First-principles data

r²SCAN gives orthorhombic Y₄IrAl₃ (Pmm2, orthorhombic) a net moment of 0.06 μB/atom.